Simulation summary

1. shorted capacitor of wurtzite Al0.67Sc0.33N (0001) on Pt(111) and under Al(111), 8 cation planes thick, ordered alloy with zigzag chains of the rarer cation, fcc Pt and fcc Al strained to fit the film, abrupt single-domain model, polarized away from the top interface, at the interface that the polarization points toward: r²SCAN+rVV10 (remark: not checked against measurements; an electrode reconstructed) distance along the interface normal from the film's last cations to the 1st electrode layer 2.41 Å, first-layer buckling of the electrode 0.09 Å, QTAIM charge per unit area on the closer half of the electrode -5.38 e/nm², mean Bader charge on the outermost nitrogen atoms of the film -2.18 e, Δz$_{max}$ of the film's N beyond its outermost cations -0.49 Å
2. ferroelectric o-phase (Pca21) Hf$_{0.5}$Zr$_{0.5}$O$_{2}$ (001) layer between two grounded Ta (110) contacts, 8 cation planes thick, ordered alloy, bcc Ta strained to fit the film, abrupt single-domain model, polarization counted from cubic fluorite, at the interface that the polarization points toward: r²SCAN+rVV10 (remark: not checked against measurements) distance along the interface normal from the film's last cations to the 1st electrode layer 2.64 Å, first-layer buckling of the electrode 0.64 Å, QTAIM charge per unit area on the closer half of the electrode 0.84 e/nm², mean Bader charge on the outermost oxygen atoms of the film -1.33 e, Δz$_{max}$ of the film's O beyond its outermost cations 1.09 Å
3. a shorted capacitor of tetragonal (P4mm) KNbO3 (001) between Al(001) electrodes, 17 cation planes thick, ending in NbO2, fcc Al strained to fit the film, abrupt single-domain model, at the interface that the polarization points away from: r²SCAN+rVV10 (remark: not checked against measurements) distance along the interface normal from the film's last cations to the 1st electrode layer 2.25 Å, first-layer buckling of the electrode 0.00 Å, QTAIM charge per unit area on the closer half of the electrode 5.34 e/nm², mean Bader charge on the outermost oxygen atoms of the film -1.42 e, Δz$_{max}$ of the film's O beyond its outermost cations 0.28 Å
4. short-circuited VN(111)/Hf$_{0.5}$Zr$_{0.5}$O$_{2}$(111)/VN(111) capacitor with a ferroelectric Pca2_1 film and N-terminated electrodes, 6 cation planes thick, ordered alloy, rock-salt VN strained to fit the film, abrupt single-domain model, polarization counted from cubic fluorite, at the interface that the polarization points toward: r²SCAN+rVV10 (remark: not checked against measurements; the electrode is strained by up to 6.9%; an electrode reconstructed) distance along the interface normal from the film's last cations to the 1st electrode layer 3.08 Å, first-layer buckling of the electrode 1.71 Å, QTAIM charge per unit area on the closer half of the electrode -0.96 e/nm², mean Bader charge on the outermost oxygen atoms of the film -1.31 e, Δz$_{max}$ of the film's O beyond its outermost cations 0.84 Å
5. ferroelectric t-PbZr$_{0.5}$Ti$_{0.5}$O$_{3}$(001) (space group P4mm) between O-terminated RuO$_{2}$(101) electrodes in short circuit, 11 cation planes thick, ending in PbO, ordered alloy, rutile RuO2 strained to fit the film, single domain, at the interface that the polarization points toward: r²SCAN+rVV10 (remark: not checked against measurements; the electrode is strained by up to 5.5%; an interface reacted; the film reconstructed here) distance along the interface normal from the film's last cations to the 1st electrode layer 1.72 Å, first-layer buckling of the electrode 0.33 Å, QTAIM charge per unit area on the closer half of the electrode -2.94 e/nm², mean Bader charge on the outermost oxygen atoms of the film -1.21 e, Δz$_{max}$ of the film's O beyond its outermost cations -0.54 Å
6. ferroelectric o-phase (Pca21) Hf$_{0.5}$Zr$_{0.5}$O$_{2}$ (001) layer between two grounded W (110) contacts, 8 cation planes thick, ordered alloy, bcc W strained to fit the film, abrupt single-domain model, polarization counted from cubic fluorite, with La in place of all the outermost cations and 1/2 O removed for each outermost cation at its top interface, polarized away from the top interface, at the interface that the polarization points away from: r²SCAN+rVV10 (remark: not checked against measurements; the film reconstructed here) distance along the interface normal from the film's last cations to the 1st electrode layer 3.21 Å, first-layer buckling of the electrode 0.43 Å, QTAIM charge per unit area on the closer half of the electrode 1.68 e/nm², mean Bader charge on the outermost oxygen atoms of the film -1.20 e, Δz$_{max}$ of the film's O beyond its outermost cations 1.96 Å
7. ferroelectric o-phase (Pca21) Hf$_{0.5}$Zr$_{0.5}$O$_{2}$ (001) layer between two grounded Mo (110) contacts, 8 cation planes thick, ordered alloy, bcc Mo strained to fit the film, abrupt single-domain model, polarization counted from cubic fluorite, with 1/2 O added for each outermost cation at its top interface, polarized toward the top interface, at the interface that the polarization points toward: r²SCAN+rVV10 (remark: not checked against measurements) distance along the interface normal from the film's last cations to the 1st electrode layer 2.70 Å, first-layer buckling of the electrode 0.32 Å, QTAIM charge per unit area on the closer half of the electrode 3.63 e/nm², mean Bader charge on the outermost oxygen atoms of the film -1.25 e, Δz$_{max}$ of the film's O beyond its outermost cations 1.33 Å
8. a shorted capacitor of tetragonal (P4mm) PbTiO3 (001) between Pt(001) electrodes, 21 cation planes thick, ending in TiO2, fcc Pt strained to fit the film, abrupt single-domain model, at the interface that the polarization points away from: r²SCAN+rVV10 (remark: not checked against measurements) distance along the interface normal from the film's last cations to the 1st electrode layer 2.35 Å, first-layer buckling of the electrode 0.00 Å, QTAIM charge per unit area on the closer half of the electrode 1.60 e/nm², mean Bader charge on the outermost oxygen atoms of the film -1.10 e, Δz$_{max}$ of the film's O beyond its outermost cations 0.28 Å
9. a shorted capacitor of wurtzite AlN (0001) between W-ended WN(0001) electrodes, 8 cation planes thick, NiAs-type WN strained to fit the film, abrupt single-domain model, at the interface that the polarization points away from: r²SCAN+rVV10 (remark: not checked against measurements) distance along the interface normal from the film's last cations to the 1st electrode layer 2.65 Å, first-layer buckling of the electrode 0.13 Å, QTAIM charge per unit area on the closer half of the electrode 3.98 e/nm², mean Bader charge on the outermost nitrogen atoms of the film -2.15 e, Δz$_{max}$ of the film's N beyond its outermost cations 0.82 Å
10. metal–ferroelectric–metal stack (P4mm BaTiO$_{3}$ (001) film, CoAl (001) electrodes with Co termination, short-circuited), 17 cation planes thick, ending in TiO2, CsCl-type CoAl strained to fit the film, abrupt single-domain model, at the interface that the polarization points away from: r²SCAN+rVV10 (remark: not checked against measurements) distance along the interface normal from the film's last cations to the 1st electrode layer 1.96 Å, first-layer buckling of the electrode 0.00 Å, QTAIM charge per unit area on the closer half of the electrode 1.53 e/nm², mean Bader charge on the outermost oxygen atoms of the film -1.21 e, Δz$_{max}$ of the film's O beyond its outermost cations 0.09 Å
11. a shorted capacitor of wurtzite Al0.67Sc0.33N (0001) between NbO2-ended SrNbO3(001) electrodes, 8 cation planes thick, ordered alloy with zigzag chains of the rarer cation, cubic perovskite SrNbO3 strained to fit the film, abrupt single-domain model, polarity named as it started, at the interface that the polarization points away from: r²SCAN+rVV10 (remark: not checked against measurements; the film didn't stay uniform, so its phase and any polarization are only the starting ones) distance along the interface normal from the film's last cations to the 1st electrode layer 2.77 Å, first-layer buckling of the electrode 0.68 Å, QTAIM charge per unit area on the closer half of the electrode 2.05 e/nm², mean Bader charge on the outermost nitrogen atoms of the film -2.04 e, Δz$_{max}$ of the film's N beyond its outermost cations 0.77 Å
12. shorted parallel-plate capacitor made of (0001)-oriented WZ Al$_{0.67}$Sc$_{0.33}$N and (001)-oriented, aluminum-terminated IrAl electrodes, 8 cation planes thick, ordered alloy with zigzag chains of the rarer cation, CsCl-type IrAl strained to fit the film, abrupt single-domain model, at the interface that the polarization points toward: r²SCAN+rVV10 (remark: not checked against measurements; the electrode is strained by up to 5.7%) distance along the interface normal from the film's last cations to the 1st electrode layer 2.75 Å, first-layer buckling of the electrode 0.13 Å, QTAIM charge per unit area on the closer half of the electrode -3.60 e/nm², mean Bader charge on the outermost nitrogen atoms of the film -2.23 e, Δz$_{max}$ of the film's N beyond its outermost cations -0.49 Å